DFT results

Task: estimate the r²SCAN+U result for Ca2ScWO6 (C2/m).
Answer: magnetization M 0.00 μ_B/atom

Q: What does r²SCAN give for orthorhombic Ag3Al5 (Amm2)?
A: The number of 4d electrons per silver atom in filled states is 9.7, the normalized first moment of the occupied Ag 4d projected density of states about E_F is -5.92 eV, the number of 3p electrons per aluminum atom in filled states is 2.3 and the normalized first moment of the occupied Al 3p projected density of states about E_F is -4.37 eV.

Task: estimate the r²SCAN shifted to the HSE06 gap result for trigonal BaZn2As2 (P-3m1).
Answer: calculated absorption threshold measured from the band-gap energy 0.61 eV, threshold energy for direct absorption of 10 per micrometer 2.18 eV, direct absorption coefficient at 589 nm 7.7 per μm and ideal solar cell efficiency for a 0.5 μm thick absorber with direct absorption only 18.7 %

Q: What does r²SCAN give for monoclinic Y3Ni2Ge4 (C2/m) (remark: metallic, and in good metals electrons carry most of the heat)?
A: The Pugh's ratio B/G is 1.76, the longitudinal wave speed c_L is 5.21 km/s, the transverse elastic wave velocity v_t is 2.96 km/s, the v_m is 3.29 km/s, the Θ_D is 365 K and the lower limit of lattice thermal conductivity is 0.86 W/(m K).